Within r²SCAN, a neutral missing carbon atom (VC) (site 2 of 3) in Ge2PbC3 (P3m1, No. 156) (24-atom host supercell, chemical potentials taken from the elemental phases) is found to have an energy of formation of -2.6 eV.